{"compound": "orthorhombic Mo3Co2Si3", "space_group": "Cmcm", "method": "r2SCAN", "density of states N(E) averaged over approximately EF ± 0.4 eV [states/eV per atom]": 0.696}